Relaxed structures from a DFT study of these cases:
- atomic N on the Si-terminated NbSi2(10-12) surface; 1.0 N atoms/nm²
- subsurface interstitial N under the Si-terminated NbSi2(10-12) surface; 1.0 N atoms/nm²
- inward diffusion of N at the Si-terminated NbSi2(10-12) surface; 1.0 N atoms/nm²
- outward diffusion of N at the Si-terminated NbSi2(10-12) surface; 1.0 N atoms/nm²
- the transition state for diffusion of N into the Si-terminated NbSi2(10-12) surface; 1.0 N atoms/nm²

They can include metastable forms, forms that only their symmetry keeps from distorting, and reference structures, such as a clean host or a free molecule. Many lattices were held, and may come from another functional. Learned potentials proposed many of the starting structures, and made any amorphous part.

A slab (1 N, 24 Nb and 52 Si atoms), relaxed in rev-vdW-DF2 with the first 24 atoms held:
77
Lattice="9.6135 0 0 0 10.6258 0 0 0 23.9" pbc="T T F"
Si 1.15 6.619 5.537
Si 5.957 6.619 5.537
Si 3.553 10.208 5.5
Si 8.36 10.208 5.5
Si 2.403 2.51 5.987
Si 7.21 2.51 5.987
Si 3.657 5.579 6.362
Si 8.464 5.579 6.362
Nb 1.202 9.098 6.381
Nb 6.008 9.098 6.381
Nb 0 1.47 6.812
Nb 4.807 1.47 6.812
Nb 1.202 4.468 7.243
Nb 6.008 4.468 7.243
Si 3.657 7.987 7.262
Si 8.464 7.987 7.262
Si 2.403 0.43 7.637
Si 7.21 0.43 7.637
Si 3.553 3.358 8.124
Si 8.36 3.358 8.124
Si 1.15 6.947 8.087
Si 5.957 6.947 8.087
Si 0 9.874 8.573
Si 4.807 9.874 8.573
Si 1.253 2.307 8.929
Si 6.064 2.309 8.926
Nb 3.592 5.837 8.973
Nb 8.397 5.837 8.979
Nb 2.395 8.823 9.413
Nb 7.198 8.824 9.415
Nb 3.604 1.197 9.845
Nb 8.41 1.203 9.832
Si 1.238 4.721 9.823
Si 6.052 4.717 9.824
Si 4.801 7.8 10.228
Si 9.604 7.8 10.217
Si 1.139 0.09 10.72
Si 5.951 0.096 10.705
Si 3.545 3.688 10.693
Si 8.362 3.696 10.693
Si 2.385 6.611 11.153
Si 7.174 6.627 11.155
Nb 1.195 2.587 11.539
Nb 6.005 2.59 11.549
Si 3.638 9.664 11.581
Si 8.459 9.689 11.56
Nb 0.002 5.612 11.969
Nb 4.807 5.587 11.969
Si 3.637 1.475 12.427
Si 8.478 1.471 12.431
Nb 1.184 8.57 12.4
Nb 5.99 8.573 12.438
Si 2.378 4.569 12.79
Si 7.2 4.566 12.797
Si 5.996 0.43 13.241
Si 1.149 0.395 13.316
Si 3.533 7.452 13.286
Si 8.337 7.474 13.264
Si 0.003 3.369 13.774
Si 4.828 3.391 13.752
Nb 8.392 9.927 14.149
Nb 3.58 10 14.197
Si 1.184 6.474 14.307
Si 5.988 6.455 14.279
Nb 7.234 2.371 14.502
Nb 2.429 2.27 14.59
Nb 3.599 5.296 14.933
Nb 8.413 5.31 14.943
Si 1.192 8.925 15.025
Si 5.995 9.071 15.123
Si 0.008 1.384 15.284
N 3.669 1.031 15.539
Si 5.407 0.897 15.569
Si 1.173 4.382 15.705
Si 5.972 4.4 15.709
Si 3.981 7.725 15.678
Si 8.595 7.748 15.662

A slab (1 N, 24 Nb and 52 Si atoms), relaxed in rev-vdW-DF2 with the first 24 atoms held:
77
Lattice="9.6135 0 0 0 10.6258 0 0 0 23.9" pbc="T T F"
Si 1.15 6.619 5.537
Si 5.957 6.619 5.537
Si 3.553 10.208 5.5
Si 8.36 10.208 5.5
Si 2.403 2.51 5.987
Si 7.21 2.51 5.987
Si 3.657 5.579 6.362
Si 8.464 5.579 6.362
Nb 1.202 9.098 6.381
Nb 6.008 9.098 6.381
Nb 0 1.47 6.812
Nb 4.807 1.47 6.812
Nb 1.202 4.468 7.243
Nb 6.008 4.468 7.243
Si 3.657 7.987 7.262
Si 8.464 7.987 7.262
Si 2.403 0.43 7.637
Si 7.21 0.43 7.637
Si 3.553 3.358 8.124
Si 8.36 3.358 8.124
Si 1.15 6.947 8.087
Si 5.957 6.947 8.087
Si 0 9.874 8.573
Si 4.807 9.874 8.573
Si 1.253 2.304 8.926
Si 6.061 2.305 8.926
Nb 3.594 5.832 8.982
Nb 8.4 5.832 8.976
Nb 2.394 8.821 9.416
Nb 7.197 8.824 9.416
Nb 3.598 1.2 9.84
Nb 8.409 1.2 9.832
Si 1.246 4.711 9.825
Si 6.049 4.716 9.829
Si 4.796 7.797 10.221
Si 9.606 7.796 10.222
Si 1.138 0.091 10.72
Si 5.94 0.094 10.715
Si 3.559 3.688 10.7
Si 8.366 3.685 10.686
Si 2.379 6.619 11.154
Si 7.191 6.618 11.152
Nb 1.203 2.577 11.541
Nb 6.008 2.576 11.548
Si 3.656 9.689 11.567
Si 8.466 9.688 11.555
Nb 0.003 5.598 11.965
Nb 4.814 5.601 11.977
Si 8.478 1.474 12.436
Nb 1.179 8.567 12.419
Nb 5.985 8.567 12.41
Si 3.637 1.484 12.457
Si 7.205 4.547 12.791
Si 2.386 4.554 12.797
Si 1.191 0.41 13.322
Si 5.996 0.4 13.296
Si 3.525 7.464 13.292
Si 8.333 7.455 13.27
Si 4.83 3.326 13.761
Si 9.609 3.339 13.787
Nb 8.383 9.932 14.13
Si 1.19 6.458 14.25
Nb 3.582 9.925 14.152
Si 6.001 6.507 14.296
Nb 7.218 2.339 14.517
Nb 2.403 2.407 14.613
Nb 8.413 5.322 14.945
Nb 3.602 5.253 14.969
Si 6.021 9.013 15.042
Si 1.205 8.987 15.061
Si 4.91 1.241 15.301
Si 0.076 1.266 15.322
Si 6.05 4.413 15.65
Si 3.967 7.723 15.679
Si 8.74 7.764 15.658
Si 0.951 4.443 15.921
N 2.56 3.858 16.092

A slab (1 N, 24 Nb and 52 Si atoms), relaxed in rev-vdW-DF2 with the first 24 atoms held:
77
Lattice="9.6135 0 0 0 10.6258 0 0 0 23.9" pbc="T T F"
Si 1.15 6.619 5.537
Si 5.957 6.619 5.537
Si 3.553 10.208 5.5
Si 8.36 10.208 5.5
Si 2.403 2.51 5.987
Si 7.21 2.51 5.987
Si 3.657 5.579 6.362
Si 8.464 5.579 6.362
Nb 1.202 9.098 6.381
Nb 6.008 9.098 6.381
Nb 0 1.47 6.812
Nb 4.807 1.47 6.812
Nb 1.202 4.468 7.243
Nb 6.008 4.468 7.243
Si 3.657 7.987 7.262
Si 8.464 7.987 7.262
Si 2.403 0.43 7.637
Si 7.21 0.43 7.637
Si 3.553 3.358 8.124
Si 8.36 3.358 8.124
Si 1.15 6.947 8.087
Si 5.957 6.947 8.087
Si 0 9.874 8.573
Si 4.807 9.874 8.573
Si 1.254 2.301 8.931
Si 6.06 2.307 8.928
Nb 3.599 5.836 8.976
Nb 8.401 5.837 8.975
Nb 2.394 8.825 9.422
Nb 7.197 8.818 9.42
Nb 3.6 1.196 9.844
Nb 8.411 1.2 9.828
Si 1.247 4.709 9.816
Si 6.052 4.724 9.827
Si 4.803 7.808 10.244
Si 9.611 7.803 10.223
Si 1.143 0.102 10.71
Si 5.957 0.097 10.698
Si 3.552 3.695 10.693
Si 8.36 3.682 10.669
Si 2.356 6.612 11.13
Si 7.182 6.635 11.146
Si 8.466 9.704 11.542
Nb 1.208 2.595 11.559
Nb 5.998 2.592 11.56
Si 3.642 9.708 11.593
Nb 9.597 5.589 11.939
Nb 4.802 5.6 11.99
Si 3.66 1.498 12.448
Si 8.493 1.489 12.432
Nb 1.183 8.569 12.434
Nb 5.999 8.59 12.47
Si 7.239 4.513 12.793
Si 2.386 4.568 12.822
Si 5.96 0.472 13.22
Si 3.528 7.494 13.189
Si 1.188 0.425 13.284
Si 8.337 7.474 13.285
Si 0.012 3.32 13.816
Si 4.799 3.37 13.805
Si 6.162 6.395 14.132
Nb 8.389 9.965 14.105
Si 1.115 6.466 14.174
Nb 3.569 9.834 14.229
Nb 2.422 2.339 14.527
Nb 7.212 2.32 14.515
Nb 8.449 5.297 14.942
Nb 3.615 5.483 14.934
N 3.521 7.649 15.05
Si 1.148 9.213 15.129
Si 6.089 9.52 15.162
Si 0.114 1.267 15.341
Si 4.864 1.282 15.334
Si 8.89 7.77 15.648
Si 1.232 4.419 15.68
Si 6.003 4.385 15.669
Si 4.996 7.49 16.039

A slab (1 N, 24 Nb and 52 Si atoms), relaxed in rev-vdW-DF2 with the first 24 atoms held:
77
Lattice="9.6135 0 0 0 10.6258 0 0 0 23.9" pbc="T T F"
Si 1.15 6.619 5.537
Si 5.957 6.619 5.537
Si 3.553 10.208 5.5
Si 8.36 10.208 5.5
Si 2.403 2.51 5.987
Si 7.21 2.51 5.987
Si 3.657 5.579 6.362
Si 8.464 5.579 6.362
Nb 1.202 9.098 6.381
Nb 6.008 9.098 6.381
Nb 0 1.47 6.812
Nb 4.807 1.47 6.812
Nb 1.202 4.468 7.243
Nb 6.008 4.468 7.243
Si 3.657 7.987 7.262
Si 8.464 7.987 7.262
Si 2.403 0.43 7.637
Si 7.21 0.43 7.637
Si 3.553 3.358 8.124
Si 8.36 3.358 8.124
Si 1.15 6.947 8.087
Si 5.957 6.947 8.087
Si 0 9.874 8.573
Si 4.807 9.874 8.573
Si 1.251 2.302 8.931
Si 6.063 2.292 8.93
Nb 3.602 5.827 8.971
Nb 8.401 5.83 8.984
Nb 2.392 8.828 9.423
Nb 7.195 8.829 9.42
Nb 3.597 1.189 9.836
Nb 8.403 1.198 9.837
Si 1.248 4.723 9.814
Si 6.057 4.696 9.801
Si 4.794 7.802 10.231
Si 9.598 7.809 10.211
Si 1.138 0.111 10.718
Si 5.932 0.079 10.747
Si 3.536 3.666 10.667
Si 8.38 3.688 10.698
Si 2.397 6.631 11.166
Si 7.185 6.613 11.167
Nb 1.199 2.597 11.548
Nb 6.009 2.582 11.547
Si 3.637 9.695 11.582
Si 8.438 9.701 11.579
Nb 0.015 5.637 11.947
Nb 4.801 5.556 11.91
Si 3.665 1.498 12.439
Si 8.472 1.493 12.438
Nb 1.151 8.594 12.406
Nb 5.952 8.538 12.5
Si 7.235 4.545 12.785
Si 2.374 4.581 12.784
Si 1.184 0.442 13.312
Si 5.991 0.43 13.336
Si 8.31 7.469 13.273
Si 3.441 7.563 13.338
N 5.041 6.706 13.609
Si 0.005 3.352 13.803
Si 4.819 3.371 13.77
Nb 3.577 9.989 14.187
Nb 8.405 9.951 14.177
Si 1.158 6.526 14.267
Nb 2.416 2.394 14.514
Nb 7.223 2.361 14.538
Nb 8.415 5.339 14.948
Nb 3.633 5.395 14.885
Si 6.219 6.818 14.946
Si 1.17 9.057 15.044
Si 5.988 9.224 15.167
Si 0.108 1.336 15.325
Si 4.874 1.392 15.334
Si 6.007 4.408 15.66
Si 1.217 4.456 15.662
Si 8.808 7.76 15.69
Si 3.262 7.868 15.77

A slab (1 N, 24 Nb and 52 Si atoms), relaxed in rev-vdW-DF2 with the first 24 atoms held:
77
Lattice="9.6135 0 0 0 10.6258 0 0 0 23.9" pbc="T T F"
Si 1.15 6.619 5.537
Si 5.957 6.619 5.537
Si 3.553 10.208 5.5
Si 8.36 10.208 5.5
Si 2.403 2.51 5.987
Si 7.21 2.51 5.987
Si 3.657 5.579 6.362
Si 8.464 5.579 6.362
Nb 1.202 9.098 6.381
Nb 6.008 9.098 6.381
Nb 0 1.47 6.812
Nb 4.807 1.47 6.812
Nb 1.202 4.468 7.243
Nb 6.008 4.468 7.243
Si 3.657 7.987 7.262
Si 8.464 7.987 7.262
Si 2.403 0.43 7.637
Si 7.21 0.43 7.637
Si 3.553 3.358 8.124
Si 8.36 3.358 8.124
Si 1.15 6.947 8.087
Si 5.957 6.947 8.087
Si 0 9.874 8.573
Si 4.807 9.874 8.573
Si 1.255 2.312 8.93
Si 6.058 2.305 8.935
Nb 3.598 5.835 8.982
Nb 8.398 5.83 8.98
Nb 2.393 8.816 9.421
Nb 7.194 8.824 9.412
Nb 3.602 1.191 9.837
Nb 8.412 1.201 9.825
Si 1.261 4.726 9.832
Si 6.049 4.718 9.828
Si 4.802 7.804 10.235
Si 9.588 7.786 10.194
Si 1.149 0.118 10.699
Si 5.948 0.097 10.718
Si 3.556 3.684 10.691
Si 8.368 3.694 10.692
Si 2.402 6.635 11.164
Si 7.19 6.618 11.166
Nb 1.211 2.595 11.566
Nb 6.007 2.588 11.56
Si 3.653 9.676 11.567
Si 8.454 9.709 11.552
Nb 0.013 5.607 11.967
Nb 4.813 5.583 11.991
Nb 1.17 8.62 12.339
Si 3.672 1.454 12.442
Si 8.475 1.496 12.419
Nb 6 8.562 12.438
Si 2.424 4.537 12.823
Si 7.236 4.542 12.814
Si 8.39 7.49 13.243
Si 5.961 0.398 13.293
Si 1.138 0.47 13.283
Si 3.655 7.385 13.461
Si 4.825 3.292 13.815
Si 0.023 3.354 13.811
N 1.929 7.963 14.212
Nb 3.519 9.856 14.158
Nb 8.368 9.944 14.164
Si 1.212 6.266 14.326
Si 6.079 6.447 14.255
Nb 2.424 2.312 14.542
Nb 7.227 2.307 14.506
Nb 3.69 5.248 14.964
Nb 8.474 5.332 14.969
Si 1.145 9.377 15.122
Si 6.045 9.132 15.152
Si 4.874 1.256 15.325
Si 0.027 1.395 15.34
Si 6.064 4.359 15.682
Si 8.466 7.756 15.652
Si 1.216 4.305 15.797
Si 4.489 7.558 15.874

A slab (1 N, 24 Nb and 52 Si atoms), relaxed in rev-vdW-DF2 with the first 24 atoms held:
77
Lattice="9.6135 0 0 0 10.6258 0 0 0 23.9" pbc="T T F"
Si 1.15 6.619 5.537
Si 5.957 6.619 5.537
Si 3.553 10.208 5.5
Si 8.36 10.208 5.5
Si 2.403 2.51 5.987
Si 7.21 2.51 5.987
Si 3.657 5.579 6.362
Si 8.464 5.579 6.362
Nb 1.202 9.098 6.381
Nb 6.008 9.098 6.381
Nb 0 1.47 6.812
Nb 4.807 1.47 6.812
Nb 1.202 4.468 7.243
Nb 6.008 4.468 7.243
Si 3.657 7.987 7.262
Si 8.464 7.987 7.262
Si 2.403 0.43 7.637
Si 7.21 0.43 7.637
Si 3.553 3.358 8.124
Si 8.36 3.358 8.124
Si 1.15 6.947 8.087
Si 5.957 6.947 8.087
Si 0 9.874 8.573
Si 4.807 9.874 8.573
Si 1.247 2.235 8.924
Si 6.033 2.301 8.946
Nb 8.436 5.812 9.044
Nb 3.587 5.868 9.008
Nb 2.392 8.848 9.422
Nb 7.196 8.838 9.427
Si 1.468 4.596 9.707
Nb 3.605 1.22 9.843
Nb 8.397 1.178 9.829
Si 6.016 4.785 9.842
Si 4.792 7.843 10.244
Si 9.611 7.856 10.255
Si 8.13 3.61 10.58
Si 5.933 0.123 10.736
N 0.01 4.509 10.66
Si 1.131 0.128 10.751
Si 3.577 3.711 10.757
Si 2.379 6.67 11.201
Si 7.186 6.651 11.216
Nb 1.168 2.667 11.542
Nb 5.995 2.631 11.596
Si 3.64 9.737 11.582
Si 8.446 9.732 11.59
Nb 4.804 5.662 12.01
Nb 9.611 5.778 12.244
Nb 5.971 8.623 12.436
Si 3.654 1.522 12.461
Si 8.461 1.55 12.456
Nb 1.15 8.627 12.475
Si 2.417 4.629 12.836
Si 7.176 4.62 12.846
Si 3.532 7.531 13.299
Si 1.163 0.477 13.353
Si 5.966 0.455 13.362
Si 8.275 7.602 13.382
Si 4.794 3.392 13.845
Si 9.597 3.395 13.866
Nb 3.568 9.996 14.17
Nb 8.38 10.029 14.182
Si 5.967 6.561 14.358
Nb 2.405 2.403 14.545
Nb 7.197 2.399 14.548
Si 1.222 6.654 14.511
Nb 3.606 5.381 14.984
Nb 8.418 5.415 14.987
Si 1.185 9.111 15.105
Si 5.995 9.051 15.073
Si 4.859 1.39 15.345
Si 0.06 1.4 15.357
Si 1.19 4.464 15.719
Si 5.989 4.46 15.717
Si 3.871 7.82 15.7
Si 8.663 7.859 15.77

A slab (1 N, 24 Nb and 52 Si atoms), relaxed in rev-vdW-DF2 with the first 24 atoms held:
77
Lattice="9.6135 0 0 0 10.6258 0 0 0 23.9" pbc="T T F"
Si 1.15 6.619 5.537
Si 5.957 6.619 5.537
Si 3.553 10.208 5.5
Si 8.36 10.208 5.5
Si 2.403 2.51 5.987
Si 7.21 2.51 5.987
Si 3.657 5.579 6.362
Si 8.464 5.579 6.362
Nb 1.202 9.098 6.381
Nb 6.008 9.098 6.381
Nb 0 1.47 6.812
Nb 4.807 1.47 6.812
Nb 1.202 4.468 7.243
Nb 6.008 4.468 7.243
Si 3.657 7.987 7.262
Si 8.464 7.987 7.262
Si 2.403 0.43 7.637
Si 7.21 0.43 7.637
Si 3.553 3.358 8.124
Si 8.36 3.358 8.124
Si 1.15 6.947 8.087
Si 5.957 6.947 8.087
Si 0 9.874 8.573
Si 4.807 9.874 8.573
Si 1.27 2.314 8.934
Si 6.073 2.319 8.934
Nb 3.583 5.845 8.989
Nb 8.402 5.843 8.973
Nb 2.4 8.834 9.423
Nb 7.21 8.831 9.412
Nb 8.413 1.125 9.752
Si 1.219 4.727 9.85
Si 6.001 4.741 9.821
Nb 3.612 1.222 9.854
Si 4.8 7.822 10.235
Si 9.61 7.819 10.241
Si 5.951 0.1 10.749
Si 3.552 3.712 10.725
Si 1.14 0.098 10.755
Si 8.201 4.067 10.787
Si 2.393 6.644 11.176
Si 7.198 6.687 11.169
N 8.442 2.431 11.287
Nb 1.135 2.615 11.604
Nb 6.107 2.621 11.602
Si 3.665 9.721 11.579
Si 8.472 9.729 11.58
Nb 4.816 5.644 12.004
Nb 0.038 5.688 12.055
Nb 1.182 8.595 12.45
Nb 5.986 8.604 12.448
Si 3.699 1.522 12.47
Si 8.614 1.477 12.755
Si 2.403 4.585 12.828
Si 7.147 4.648 12.95
Si 3.537 7.495 13.3
Si 8.32 7.489 13.341
Si 1.224 0.424 13.363
Si 6.026 0.435 13.381
Si 4.828 3.372 13.827
Si 0.046 3.415 13.936
Nb 8.413 9.941 14.177
Nb 3.61 9.963 14.165
Si 1.202 6.522 14.381
Si 5.988 6.529 14.354
Nb 2.443 2.375 14.559
Nb 7.223 2.391 14.643
Nb 3.62 5.338 14.978
Nb 8.428 5.369 15.039
Si 1.241 8.992 15.086
Si 6.022 9.001 15.078
Si 0.105 1.318 15.398
Si 4.864 1.372 15.353
Si 3.868 7.783 15.7
Si 8.765 7.788 15.741
Si 1.213 4.45 15.791
Si 5.978 4.453 15.759

A slab (1 N, 24 Nb and 52 Si atoms), relaxed in rev-vdW-DF2 with the first 24 atoms held:
77
Lattice="9.6135 0 0 0 10.6258 0 0 0 23.9" pbc="T T F"
Si 1.15 6.619 5.537
Si 5.957 6.619 5.537
Si 3.553 10.208 5.5
Si 8.36 10.208 5.5
Si 2.403 2.51 5.987
Si 7.21 2.51 5.987
Si 3.657 5.579 6.362
Si 8.464 5.579 6.362
Nb 1.202 9.098 6.381
Nb 6.008 9.098 6.381
Nb 0 1.47 6.812
Nb 4.807 1.47 6.812
Nb 1.202 4.468 7.243
Nb 6.008 4.468 7.243
Si 3.657 7.987 7.262
Si 8.464 7.987 7.262
Si 2.403 0.43 7.637
Si 7.21 0.43 7.637
Si 3.553 3.358 8.124
Si 8.36 3.358 8.124
Si 1.15 6.947 8.087
Si 5.957 6.947 8.087
Si 0 9.874 8.573
Si 4.807 9.874 8.573
Si 1.26 2.288 8.927
Si 6.065 2.308 8.928
Nb 3.569 5.822 8.946
Nb 8.411 5.828 8.967
Nb 2.402 8.83 9.429
Nb 7.176 8.801 9.468
Nb 3.622 1.225 9.825
Nb 8.419 1.202 9.841
Si 1.216 4.689 9.812
Si 6.059 4.737 9.816
Si 4.733 7.841 10.178
Si 9.597 7.803 10.229
Si 1.145 0.11 10.72
Si 5.947 0.092 10.724
Si 3.541 3.686 10.666
Si 8.37 3.69 10.69
Si 2.255 6.579 11.052
Si 7.264 6.61 11.172
Nb 6.015 2.611 11.547
Nb 1.199 2.595 11.551
Si 8.498 9.72 11.57
Si 3.595 9.848 11.58
N 4.624 7.465 11.932
Nb 4.862 5.451 12.024
Nb 0.008 5.582 11.999
Si 3.663 1.554 12.447
Nb 1.212 8.576 12.41
Si 8.509 1.497 12.465
Nb 6.114 8.676 12.594
Si 2.396 4.532 12.816
Si 7.265 4.524 12.835
Si 1.194 0.425 13.344
Si 5.979 0.542 13.294
Si 3.389 7.483 13.274
Si 8.369 7.45 13.35
Si 0.048 3.33 13.825
Si 4.854 3.315 13.86
Nb 3.591 10.016 14.139
Nb 8.431 9.946 14.159
Si 6.151 6.363 14.303
Si 1.211 6.473 14.313
Nb 2.443 2.34 14.554
Nb 7.267 2.352 14.562
Nb 3.689 5.352 14.863
Nb 8.484 5.3 14.983
Si 1.285 9.036 15.063
Si 6.064 9.554 15.245
Si 4.924 1.295 15.41
Si 0.106 1.351 15.36
Si 4.448 7.808 15.425
Si 1.267 4.394 15.7
Si 8.911 7.746 15.711
Si 6.031 4.391 15.753

A slab (1 N, 24 Nb and 52 Si atoms), relaxed in rev-vdW-DF2 with the first 24 atoms held:
77
Lattice="9.6135 0 0 0 10.6258 0 0 0 23.9" pbc="T T F"
Si 1.15 6.619 5.537
Si 5.957 6.619 5.537
Si 3.553 10.208 5.5
Si 8.36 10.208 5.5
Si 2.403 2.51 5.987
Si 7.21 2.51 5.987
Si 3.657 5.579 6.362
Si 8.464 5.579 6.362
Nb 1.202 9.098 6.381
Nb 6.008 9.098 6.381
Nb 0 1.47 6.812
Nb 4.807 1.47 6.812
Nb 1.202 4.468 7.243
Nb 6.008 4.468 7.243
Si 3.657 7.987 7.262
Si 8.464 7.987 7.262
Si 2.403 0.43 7.637
Si 7.21 0.43 7.637
Si 3.553 3.358 8.124
Si 8.36 3.358 8.124
Si 1.15 6.947 8.087
Si 5.957 6.947 8.087
Si 0 9.874 8.573
Si 4.807 9.874 8.573
Si 1.257 2.304 8.933
Si 6.072 2.36 8.904
Nb 3.59 5.822 8.955
Nb 8.415 5.831 8.995
Nb 2.426 8.807 9.435
Nb 7.175 8.787 9.537
Nb 3.607 1.23 9.816
Si 1.261 4.71 9.836
Si 6.076 4.717 9.84
Nb 8.419 1.18 9.863
Si 4.849 7.72 10.289
Si 0.017 7.787 10.257
Si 5.985 0.268 10.525
Si 1.15 0.087 10.72
Si 3.587 3.709 10.69
Si 8.401 3.679 10.691
Si 2.417 6.59 11.166
Si 7.217 6.601 11.216
N 5.475 9.271 11.187
Nb 1.251 2.576 11.568
Nb 6.055 2.576 11.58
Si 8.553 9.684 11.629
Si 3.626 9.753 11.554
Nb 0.045 5.58 12.001
Nb 4.859 5.58 11.999
Si 3.715 1.48 12.427
Nb 1.243 8.549 12.447
Si 8.556 1.476 12.487
Si 2.449 4.528 12.83
Si 7.294 4.497 12.833
Nb 6.122 8.511 12.944
Si 1.236 0.386 13.344
Si 3.516 7.42 13.337
Si 6.038 0.492 13.357
Si 8.444 7.401 13.399
Si 0.083 3.307 13.828
Si 4.888 3.361 13.815
Nb 3.649 9.943 14.14
Nb 8.448 9.925 14.196
Si 6.131 6.246 14.293
Si 1.268 6.433 14.316
Nb 2.486 2.315 14.521
Nb 7.303 2.332 14.581
Nb 8.517 5.242 14.998
Nb 3.681 5.283 14.975
Si 1.342 9.009 15.108
Si 0.168 1.311 15.371
Si 4.916 1.301 15.406
Si 4.606 7.784 15.485
Si 6.087 9.684 15.459
Si 1.283 4.353 15.728
Si 6.038 4.312 15.799
Si 9.019 7.694 15.757

A slab (1 N, 24 Nb and 52 Si atoms), relaxed in rev-vdW-DF2 with the first 24 atoms held:
77
Lattice="9.6135 0 0 0 10.6258 0 0 0 23.9" pbc="T T F"
Si 1.15 6.619 5.537
Si 5.957 6.619 5.537
Si 3.553 10.208 5.5
Si 8.36 10.208 5.5
Si 2.403 2.51 5.987
Si 7.21 2.51 5.987
Si 3.657 5.579 6.362
Si 8.464 5.579 6.362
Nb 1.202 9.098 6.381
Nb 6.008 9.098 6.381
Nb 0 1.47 6.812
Nb 4.807 1.47 6.812
Nb 1.202 4.468 7.243
Nb 6.008 4.468 7.243
Si 3.657 7.987 7.262
Si 8.464 7.987 7.262
Si 2.403 0.43 7.637
Si 7.21 0.43 7.637
Si 3.553 3.358 8.124
Si 8.36 3.358 8.124
Si 1.15 6.947 8.087
Si 5.957 6.947 8.087
Si 0 9.874 8.573
Si 4.807 9.874 8.573
Si 1.253 2.304 8.933
Si 6.056 2.304 8.931
Nb 3.591 5.833 8.976
Nb 8.402 5.832 8.975
Nb 2.39 8.823 9.417
Nb 7.199 8.826 9.41
Nb 3.598 1.2 9.833
Nb 8.406 1.197 9.832
Si 1.244 4.716 9.827
Si 6.058 4.714 9.825
Si 4.795 7.803 10.215
Si 9.601 7.8 10.225
Si 1.133 0.091 10.727
Si 5.95 0.099 10.727
Si 3.556 3.69 10.689
Si 8.36 3.69 10.689
Si 2.389 6.622 11.156
Si 7.193 6.619 11.155
Nb 1.207 2.578 11.565
Nb 6.007 2.585 11.551
Si 3.65 9.694 11.557
Si 8.46 9.703 11.563
Nb 4.808 5.593 11.974
Nb 9.612 5.6 11.982
Si 3.652 1.482 12.431
Si 8.466 1.483 12.432
Nb 1.184 8.572 12.407
Nb 5.983 8.572 12.408
Si 2.397 4.554 12.799
Si 7.202 4.561 12.798
Si 1.152 0.399 13.339
Si 5.981 0.374 13.348
Si 3.558 7.448 13.276
Si 8.351 7.473 13.254
Si 0.001 3.332 13.801
Si 4.808 3.33 13.795
Si 6.016 6.424 14.244
Nb 3.537 9.888 14.175
Nb 8.37 9.936 14.158
Si 1.192 6.419 14.274
Nb 7.212 2.343 14.505
Nb 2.402 2.355 14.51
Nb 3.607 5.302 14.937
Nb 8.41 5.284 14.948
Si 0.933 8.776 15.062
Si 5.858 8.782 15.063
Si 0.041 1.35 15.324
Si 4.858 1.312 15.3
Si 1.17 4.381 15.72
Si 5.978 4.392 15.711
Si 8.11 7.73 15.685
Si 3.617 7.72 15.847
N 2.462 9.041 15.847

A slab (1 N, 24 Nb and 52 Si atoms), relaxed in rev-vdW-DF2 with the first 24 atoms held:
77
Lattice="9.6135 0 0 0 10.6258 0 0 0 23.9" pbc="T T F"
Si 1.15 6.619 5.537
Si 5.957 6.619 5.537
Si 3.553 10.208 5.5
Si 8.36 10.208 5.5
Si 2.403 2.51 5.987
Si 7.21 2.51 5.987
Si 3.657 5.579 6.362
Si 8.464 5.579 6.362
Nb 1.202 9.098 6.381
Nb 6.008 9.098 6.381
Nb 0 1.47 6.812
Nb 4.807 1.47 6.812
Nb 1.202 4.468 7.243
Nb 6.008 4.468 7.243
Si 3.657 7.987 7.262
Si 8.464 7.987 7.262
Si 2.403 0.43 7.637
Si 7.21 0.43 7.637
Si 3.553 3.358 8.124
Si 8.36 3.358 8.124
Si 1.15 6.947 8.087
Si 5.957 6.947 8.087
Si 0 9.874 8.573
Si 4.807 9.874 8.573
Si 1.253 2.302 8.919
Si 6.058 2.303 8.935
Nb 3.594 5.834 8.976
Nb 8.399 5.833 8.976
Nb 2.392 8.819 9.421
Nb 7.2 8.823 9.418
Nb 3.59 1.196 9.843
Nb 8.413 1.193 9.842
Si 1.246 4.715 9.818
Si 6.053 4.716 9.827
Si 4.79 7.809 10.223
Si 9.6 7.806 10.226
Si 5.94 0.093 10.734
Si 3.566 3.693 10.676
Si 8.343 3.693 10.679
Si 1.145 0.081 10.756
Si 2.374 6.629 11.149
Si 7.189 6.623 11.159
Nb 1.201 2.596 11.527
Nb 6.006 2.586 11.558
Si 3.64 9.692 11.575
Si 8.455 9.696 11.565
Nb 4.801 5.609 11.972
Nb 9.606 5.601 11.952
Si 3.647 1.483 12.428
Si 8.466 1.478 12.437
Nb 5.988 8.566 12.419
Nb 1.175 8.554 12.46
Si 2.415 4.547 12.774
Si 7.187 4.567 12.801
Si 3.537 7.445 13.298
Si 8.361 7.449 13.283
Si 5.995 0.374 13.355
Si 1.093 0.572 13.376
Si 9.598 3.391 13.719
Si 4.803 3.333 13.79
Nb 8.465 9.929 14.144
Si 1.177 6.329 14.202
Nb 3.529 9.931 14.153
Si 5.965 6.46 14.292
N 1.198 9.683 14.326
Nb 7.204 2.347 14.515
Nb 2.411 2.379 14.514
Nb 3.602 5.282 14.95
Nb 8.388 5.279 14.966
Si 5.959 8.926 15.039
Si 4.84 1.317 15.305
Si 9.591 1.635 15.411
Si 1.13 8.381 15.475
Si 1.123 4.328 15.728
Si 5.957 4.381 15.706
Si 3.761 7.717 15.73
Si 8.291 7.713 15.725
